| crystal | symmetry | system | functional | theoretical band gap [eV] | experiment |
|---|---|---|---|---|---|
| Ti3ZnGa3Ge2 | P-62m | - | HSE12 | 0.00 | - |
| NbC (niobium carbide) | Cmcm | - | HSE06 | 0.00 | NbC (NaCl type, Fm-3m): band gap 0 eV (a metal, no gap) |
| Bi2Cl2STe | P3m1 | +1% axial strain in the [0001] direction | DSH | 1.87 | - |
| Fe2Si (iron silicide) | P-3m1 | +1% biaxial strain parallel to (0001), zero out-of-plane strain | PBEsol+SOC | 0.00 | - |